DFT results

1. ferroelectric lithium metatantalate (R3c), Ru-on-Li substitution: DFT (r2SCAN) (remark: the spin is unsure) number of unpaired electrons per defect of charge -1 0.0, m_loc(Ru), q = +5, PAW-sphere projection 1.41 μB, m_loc(Ru), q = +4, PAW-sphere projection 2.08 μB, m_loc(Ru), q = +3, PAW-sphere projection 1.57 μB, m_loc(Ru), q = +2, PAW-sphere projection 0.86 μB
2. gas-phase dissociative ionization e⁻ + nBuNH2 → NH2CH2CH2 + C2H5⁺ + 2 e⁻, parent molecule: butylamine: CCSD(T)//ωB97X-D3(BJ) thermochemical reaction threshold ΔE(0 K) 11.83 eV
3. H at an interstitial site in amorphous In-Ga-Zn oxide (In:Ga:Zn = 1:1:4 at. ratio), 156-atom cell, configuration 5, Fermi energy at the conduction band edge, ½H2 reference: DFT (r2SCAN) (remark: a learned potential made the glass; not checked against measurements) minimum formation energy among the sites for charge +1 -1.12 eV, formation energy at the energetically preferred site for net charge -1, taking only the hydride form for the -1 state 0.79 eV
4. TiN(001)/a-ZrO2/TiN(001) (+5.2 O/nm²), Zr atom (bonded to 7 O at 2.05 to 2.29 Å; 3.6 Å into the amorphous ZrO2 from the electrode's outer plane) in a stack: LAK ΔSCF on r2SCAN geometries (remark: atoms' shifts narrowly missed their lab check; one small model of the interface; the oxide's binding energies are probably too high) shift in Zr 3d core-electron binding energy (CEBE) on going from ZrF4 gas (vacuum-level zero) to the solid (Fermi-level zero) -9.21 eV
5. zinc-blende aluminium arsenide (F-43m), Te-on-As substitution, best-case growth conditions for incorporation, μ_Te = -0.95 eV and μ_As = -1.25 eV with the elemental standard states as zero: r2SCAN with HSE06 band edges (remark: not checked against measurements) ΔE_f(q = +1) with the Fermi energy at the VBM -0.91 eV, ΔE_f(q = -1) with the Fermi energy at the VBM 3.71 eV, defect formation energy E^f for a mid-gap Fermi level 0.14 eV
6. cubic aluminium (Fm-3m), substitutional Mo atom: LAK + defect scattering theory specific residual resistivity (dilute limit) 8.46 μΩ cm per at.%
7. amorphous Si3N4 with surface densities of 4.3 NH2 and 4.3 NH per nm², MoO2Cl2 adsorbed on a full inhibitor layer of dichlorodimethylsilane (bound by SiMe2Cl2 + H* → SiC2H6Cl* + HCl; 2.6 per nm²), less one molecule per cell,, surface cell area 1.16 nm²: r2SCAN+rVV10 (remark: one patch of a glass that a learned potential made; the slab has a lower form) nearest-neighbour distance from the molecule's O to surface H 2.05 angstrom, nearest-neighbour distance from the molecule's Cl to surface H 2.40 angstrom, nearest-neighbour distance from the molecule's Mo to surface N 2.25 angstrom, vertical position of the precursor's Mo atom relative to the topmost non-hydrogen atom of the unperturbed layer, positive above -0.6 angstrom, Bader charge of the adsorbate -0.25 e
8. reduced-density amorphous InGaZnO4 (ρ = 5.53 g cm⁻³), In atom (bonded to 5 O; 2.45 Å from the defect) at an O vacancy holding two H (charge +2; as one H on metal and a hydroxyl; the missing O was bonded to 1 In, 1 Ga and 1 Zn; nearest metals Zn at 1.9 Å, In at 2.1 Å, Ga at 2.7 Å, Zn at 3.4 Å and Zn at 3.4 Å): LAK on r2SCAN geometries (remark: such values missed their lab check, which had only other elements; a learned potential made the glass) nuclear quadrupole interaction constant C_Q(¹¹⁵In) 184 MHz
9. rhombohedral YOF (R-3m), interstitial Ru: DD-RSH-CAM (remark: a lower state may be missing; the carriers may be the host's own; a charge may not be stable; this method missed its lab check) highest stable defect charge state 5 e
10. a-Si2N2O with mixed termination (1.7 NH2 + 3.4 OH + 3.4 NH per nm²), reaction SiCl4 → SiCl3* + Cl*, A = 1.18 nm², P = 10 Pa: transition-state theory on rev-vdW-DF2//r2SCAN+rVV10 (remark: this method missed its lab check on sticking probabilities; its edge-sharing tetrahedra may be unusually reactive; one patch of a glass that a learned potential made; the slab has a lower form; with estimated vibrations) common logarithm of the forward reaction rate coefficient (per second, from the adsorbed state) at 250 °C 5.8
11. adlayer of MeCp on Hf/N-terminated HfN(100), supercell area of 1.54 nm²: r2SCAN+rVV10//rev-vdW-DF2 (remark: not checked against measurements; the program warned about an electronic state) adlayer formation energy per adsorbate at 3.9/nm², with gaseous CH4 and H2 as reference states 5.72 eV, adlayer formation energy per adsorbate at 4.5/nm², with gaseous CH4 and H2 as reference states 6.04 eV
12. Cl-terminated m-HfO2(-111) (9.2 Cl nm⁻²), reaction Hf(DME)* + 4 Cl* → Hf vacancy + HfCl4(DME)(g) (DME = 1,2-dimethoxyethane) at a top Hf atom (originally bonded to 4 O and 3 Cl), 1.31 nm² supercell: HSE06-D3(BJ)//r2SCAN+rVV10 (remark: not checked against measurements; includes the strain of a crowded layer; may include a rearrangement of the surface) energy to desorb the etch product 1.78 eV
13. polar orthorhombic (Pca21) HfO2 with Ca on 3.12% of the cation sites and compensating vacancies on 1.56% of the O sites, zero external stress, single Hf31CaO63 SQS cell, concerted ferroelectric switching via tetragonal geometry: r2SCAN+rVV10 mean anion displacement relative to the cations 0.535 angstrom, average dynamical charge per anion along the switching path -1.95 e
14. cubic copper (Fm-3m), pair of nitrogen interstitials, pair at 4.37 Å in a cell of 108 lattice sites, no bridging host atoms, 6 Cu in the first shell of each N: DFT (r2SCAN) (remark: not checked against measurements; may not be converged with the k-mesh) E_bind (> 0 attractive, < 0 repulsive) -0.002 eV
15. near-interfacial V_O defect with one N atom added, a-Al2O3 on a-InGa3Zn2O8, depth in a-InGa3Zn2O8 = 0.3 Å, relative to interface 1: hybrid DFT (HSE06) (remark: one site in one model; a metastable level; the glass itself may hold the carrier; includes a wider rearrangement of the stack; this method missed its lab check) +2/+1 trap level above the valence band edge of amorphous InGa3Zn2O8 2.43 eV
16. a-InGaZnO (In:Ga:Zn = 3:1:2), Ga atom (bonded to 4 O; 3.71 Å from the defect) at an O vacancy holding one H (charge +1; as H on metal; the missing O was bonded to 3 In; nearest metals In at 2.0 Å, In at 2.3 Å, In at 2.5 Å, Zn at 3.6 Å and In at 3.7 Å): DFT (r2SCAN) (remark: not checked against measurements; a learned potential made the glass; without the cell's charged background, about 0.2 eV higher per unit of positive charge; with the core hole its sign may differ) initial-state gallium 1s core-electron binding energy minus its mean value in the film without defects -0.13 eV, Ga 1s binding energy shift in the initial-state approximation, relative to the same atom without the defect 0.11 eV
17. aqueous cleavage of the Si-O bond of Si(OH)2F-OSiH3 (a cluster model of SiO2) by water (helped by acetic acid), explicit solvation by 3 further H2O, 1 mol dm⁻³ etchant, by an associative mechanism: ωB97M-V/SMD//B3LYP-D4 (remark: this method missed its lab check; in ωB97M-V/SMD it lies below a neighboring minimum, so is no barrier from that side) G(TS3, H transfer) − G(isolated reactants) at 25 °C 50.2 kJ mol⁻¹
18. Ni2Si (Pnma), (111) surface, outer planes as cut: Ni/Ni/Ni/Ni at depths of 0.0/0.1/0.3/0.4 Å, axes: 5.0 × 3.7 × 7.0 Å: optB88-vdW//rev-vdW-DF2 (remark: not checked against measurements) E_surf (at mid-range chemical potentials) 2.23 J/m2
19. gas-phase dissociative electron attachment e⁻ + ZnMeCl → ZnMe + Cl⁻: ωB97M-V//ωB97X-D3(BJ) (remark: not checked against measurements) thermochemical reaction threshold ΔE(0 K) 1.12 eV
20. gaseous FeH2(CO)⁻, quartet, anion of: carbonyldihydridoiron: ωB97X-D3(BJ) central atom–ligand distance d(Fe–H) 1.712 angstrom, interatomic distance d(Fe-C) 1.816 angstrom, narrowest C–Fe–H angle 115 deg, largest ∠C–Fe–H 116 deg, angle H-Fe-H 129 deg
21. OH-terminated amorphous SiO2 (4.1 OH nm⁻²), Si2Cl6 adsorbed on a full inhibitor layer of (dimethylamino)trimethylsilane (bound by SiMe3(NMe2) + H* → SiC3H9* + C2H7N; 2.8 per nm²), surface cell area 1.45 nm²: transition-state theory on HSE06-D3(BJ)//r2SCAN+rVV10 (remark: not checked against measurements; one patch of a glass that a learned potential made; the slab has a lower form; with estimated vibrations) log10(k_des/s⁻¹) for molecular desorption at 250 °C 12.1
22. amorphous silicon oxycarbide with 9% C and no H (modelled as Si42C10O64), one Xe atom, at one cell's bottleneck, in a ring of 9 Si and 9 O atoms, centred 2.46 Å from the nearest atom of the undisturbed glass, closest contact Xe to O 2.73 Å: r2SCAN+rVV10 (remark: not checked against measurements; the glass is a bond-switching model) permeation barrier (highest point on the lowest-barrier path through the glass, relative to the free gas) 1.50 eV, energy barrier for diffusion along the easiest path through the glass (highest point minus lowest-energy site) 1.89 eV, ZPVE contribution to the permeation energy barrier 0.02 eV
23. wurtzite Al0.75Sc0.25N doped with Hf (6.25% of cation sites), charge-compensated by cation vacancies (2.08% of cation sites), (0001)-oriented film at -2% biaxial strain, single Al32Sc12Hf3N48 special quasirandom structure: DFT (r2SCAN) (remark: not checked against measurements) longitudinal wave velocity along the c axis at constant electric displacement 8.45 km s⁻¹
24. a-InGaZnO (In:Ga:Zn = 2:3:1), O atom (neighbours Ga at 1.88 Å (which has 4 O), Zn at 1.95 Å (4 O), Zn at 2.07 Å (4 O), Zn at 2.26 Å (5 O); H at 2.26 Å; 2.26 Å from the defect) at interstitial H (charge 0; as H on metal; nearest metals Zn at 1.8 Å, Ga at 2.6 Å, Ga at 2.7 Å, Ga at 2.9 Å and Zn at 3.1 Å): DFT (r2SCAN) (remark: a learned potential made the glass; this form is never the stable one in HSE06) ¹⁷O isotropic hyperfine coupling constant -53.0 MHz, ¹⁷O hyperfine principal value (smallest in magnitude) -29.0 MHz, ¹⁷O hyperfine principal value (intermediate in magnitude) -29.0 MHz, principal ¹⁷O HFCC (largest in magnitude) -101 MHz
25. polar orthorhombic (Pca21) Hf0.5Zr0.5O2 with uncompensated vacancies on 3.12% of the O sites, (111) film at -2% biaxial strain, one quasi-random Hf16Zr16O62 cell: r2SCAN+rVV10 effective number of nearest neighbors of Hf 6.7, mean interatomic distance from Hf to its bonded neighbors 2.118 angstrom, effective number of nearest neighbors of Zr 6.4, mean interatomic distance from Zr to its bonded neighbors 2.126 angstrom, effective number of nearest neighbors of O 3.4, mean interatomic distance from O to its bonded neighbors 2.120 angstrom
26. wurtzite GaN doped with 41.7% In on the cation sites, fully relaxed, one Ga28In20N48 SQS, uniform switching through the layered hexagonal (P6_3/mmc) structure: DFT (LDA) (remark: not checked against measurements) ferroelectric switching barrier 402.5 meV per formula unit, energy of the switched state relative to the initial state, with the dopant sites unchanged -0.4 meV per formula unit, c-axis spontaneous polarization, half the polarization change on switching 124.4 μC/cm2
27. Cl adsorbed on free-standing single-layer h-BN: r2SCAN+rVV10 stable charge state at midgap Fermi level -1 e
28. rutile germanium(IV) oxide, P-on-Ge substitution, for atomic reservoirs at Δμ(P) = 0 eV and Δμ(Ge) = 0 eV, zero being the pure element: r2SCAN with HSE06 band edges + a hydrogenic model with r2SCAN's band mass (remark: not checked against measurements) ΔE_f(q = 0) with the Fermi energy at the VBM 1.53 eV
29. 4H-carborundum, H-O pair (H_i–O_C), lowest-energy configuration for each charge state: DFT (r2SCAN) (remark: its two charges lie on unlike sites or axes; not checked against measurements) (+1/-1) transition level above the valence band 2.51 eV, ∂(ε(+1/-1) − E_VBM)/∂P 5 meV/GPa, pressure coefficient of the (+1/-1) transition level relative to the conduction band, as depth below the CBM -3 meV/GPa
30. reaction Ru(EtCp)(dmpd)* → Ru(cyclo[C(CHCH3)CHCHCHCH])(dmpd)* + H* on Ru(0001) precovered with 3.8 NH per nm², 1.59 nm² cell, dmpd: 2,4-dimethylpentadienyl: optB88-vdW//rev-vdW-DF2 (remark: the same calculation in rev-vdW-DF2 missed its lab check on clean surfaces' barriers; any barrier to entering the layer is left out) TS energy vs. gas-phase reactant -0.23 eV
31. InGaZnO4 (R3m) with Sb on 25% of the In sites (3.1×10²¹ cm⁻³), crystal with Ga and Zn in separate layers, periodic array of neutral dopants, at the undoped r2SCAN lattice, no spin-orbit coupling: HSE06 on r2SCAN geometries (remark: not checked against measurements) dopant-induced VB edge shift (host-core reference) -0.022 eV, VBM spectral weight 99 %, proportion of the VBM wavefunction residing on Sb 0.1 %
32. gas-phase ion-pair dissociation e⁻ + HCOF → HCO⁺ + F⁻ + e⁻: B2GP-PLYP-D3(BJ)//ωB97X-D3(BJ) (remark: not checked against measurements) thermochemical reaction threshold ΔE(0 K) 9.88 eV